Computed values

| Crystal | Space group | Theory | Average interband ε₂ between 800 and 2500 nm |
|---|---|---|---|
| Sc6BiP2S3 | C2/m | DFT-r2SCAN | 15 |
| Ir2WNb | P4/mmm, #123 | DFT-r2SCAN | 15 |
| YLa2Si2 | P4/mbm, #127 | DFT-r2SCAN | 25 |
| PtCu2 | I41/amd | DFT-r2SCAN | 48 |
| Al9Pd3Y | R32, #155 | DFT-r2SCAN | 19 |
| PtIrNi | P4/nmm, #129 | DFT-r2SCAN | 86 |
| Pt8W | I4/mmm, #139 | DFT-r2SCAN | 63 |
| Cu2YSi2 | P4/nmm, #129 | DFT-r2SCAN | 26 |
| Mg7Y4Si6 | C2/m, #12 | DFT-r2SCAN | 19 |
| NpSi | Cmcm, #63 | DFT-r2SCAN | 32 |
| La3Rh3Ga | Cmcm | DFT-r2SCAN | 42 |
| OsCo2Cr | Cmcm, #63 | DFT-r2SCAN | 53 |